Simulation summary

Formula  Symmetry  Case  Functional  Remark  Result
TiTa3C2  Pm, no. 6  -  DFT (PBEsol)  -  density of states within about 0.2 eV of the Fermi level 0.651 states/eV per atom; Drude plasma energy (mean over directions) 3.718 eV; resistivity times mean free path, ρλ (mean over directions) 12.47 10⁻¹⁶ Ω m²
SnAuLa  P63mc, no. 186  -1% (0001) biaxial strain  HSE06 hybrid DFT  doubtful: the average over energy may be far from the value at the Fermi level itself, and can even change the other way  density of states within about 0.2 eV of the Fermi level 0.214 states/eV per atom
Ti2WTaC4  P3m1, no. 156  with the lattice vectors of TaWMo2C4  AM05  -  density of states within about 0.2 eV of the Fermi level 0.611 states/eV per atom
Zr4CN3  Pm-3m  -  TM  -  density of states within about 0.2 eV of the Fermi level 0.290 states/eV per atom
SnInZr  Cmcm, no. 63  -  vdW-DF-cx  -  density of states within about 0.2 eV of the Fermi level 0.518 states/eV per atom
W2Cr3Fe  Amm2  -  PBEsol+SOC  -  density of states within about 0.2 eV of the Fermi level 0.995 states/eV per atom; largest spin moment on one atom 1.758 μB; largest orbital moment on one atom, in size 0.082 μB
SnPb2ZnTe4  P2/m, no. 10  -  optPBE-vdW  -  density of states within about 0.2 eV of the Fermi level 0.169 states/eV per atom
B4N2PAs  P3m1, no. 156  -  DFT-LDA  -  density of states within about 0.2 eV of the Fermi level 0.085 states/eV per atom
AlCuNiZr  F-43m, no. 216  -  MS2  -  density of states within about 0.2 eV of the Fermi level 0.439 states/eV per atom; mean Fermi velocity 3.818 10⁵ m/s
Zr4NiGe  I422  -  HSE06 hybrid DFT  -  density of states within about 0.2 eV of the Fermi level 0.849 states/eV per atom
SrCu4P2  R-3m  -  r2SCAN meta-GGA  -  density of states within about 0.2 eV of the Fermi level 0.202 states/eV per atom
RhCaP  P63/mmc, no. 194  with the lattice vectors of CaAuP  WC  -  density of states within about 0.2 eV of the Fermi level 0.772 states/eV per atom; largest spin moment on one atom 0.000 μB